DFT results

Calculations on a substitutional nitrogen impurity at the oxygen site in Ba<sub>2</sub>InGaO<sub>5</sub> in #74 (site 4c at 0.25 0.25 0.25) with HSE06 yield an acceptor level (0/-1) above E<sub>v</sub> of 1.31 eV and an acceptor level (0/-1) below E<sub>c</sub> of 1.60 eV.
With r2SCAN+rVV10 with HSE06 band edges, we obtain for Zn on Ga's site in MgGa2Se2S2 in R-3m a donor level (+1/0) above E<sub>v</sub> of 0.50 eV, a donor level (+1/0) below E<sub>c</sub> of 1.88 eV, an acceptor level (0/-1) above E<sub>v</sub> of 0.66 eV and an acceptor level (0/-1) below E<sub>c</sub> of 1.72 eV.